First-principles data

With r²SCAN+rVV10 on r²SCAN geometries, we obtain for one impact of a neutral 5 eV F atom on clean W(110) surface (θi = 0° from the normal, aim point 0.1 Å off the topmost W, impact parameter b = 0.10 Å (top W) and 1.48 Å (W, 2.1 Å deep), T_slab = 0 K, at peak projectile force F_max) (remark: not checked against measurements; one trajectory, not a mean) a potential energy (relative to the slab at rest and the projectile far away) of 4.58 eV.